Calculations on MgGeF6 in R-3 with DFT-r2SCAN yield an in-plane (ab) hole effective mass of 15 m_0 and a m*h,∥c of 9.7 m_0.
Calculations on NbMoO4 (niobium molybdenum oxide) in Cmmm with r²SCAN+U yield a hole effective mass along b of 1.1 m_0, a hole effective mass along [100] of 3.3 m_0 and a m*h,∥c of 3.4 m_0.
With DFT-r2SCAN, we obtain for Ba2LaF7 (barium lanthanum fluoride) in Cm a m*h,∥c of 2.3 m_0.
With DFT-r2SCAN, we obtain for NaTbP4O12 in P21/c a hole effective mass mh* normal to the (001) plane of 3.9 m_0 and a hole effective mass along b of 11 m_0.
Calculations on TlCdGaF6 (thallium cadmium gallium fluoride) in Imma with DFT-r2SCAN yield a hole effective mass along [100] of 2.3 m_0, a hole effective mass along b of 7.9 m_0 and a m*h,∥c of 31 m_0.
With DFT-r2SCAN, we obtain for trirutile-type lithium hexafluorogermanate an in-plane (ab) hole effective mass of 3.8 m_0 and a m*h,∥c of 5.1 m_0.
Calculations on CsCaSb (cesium calcium antimonide) in P4/nmm with r²SCAN+rVV10 yield an in-plane (ab) hole effective mass of 3.0 m_0 and a m*h,∥c of 3.9 m_0.
With r²SCAN+rVV10, we obtain for Rb2U2S5 (rubidium uranium sulfide) in Cmce a m*h,∥c of 7.2 m_0 and a hole effective mass along b of 7.2 m_0.